wurtzite ZnO (space group P6$_3$mc), vacancy–silver defect pair (V$_{\mathrm{O}}$–Ag$_{\mathrm{Zn}}$), charge 0, spin 1/2, about Cs symmetry, nucleus: Zn with 3 O at 1.93 to 1.94 Å, 2.79 Å from the atom with the most spin by DD-PBE0 on HSE06 geometries (remark: this charge is never the stable one) => zinc-67 nuclear quadrupole coupling constant (NQCC) 39.4 MHz, local spin population from Voronoi analysis 0.124 electrons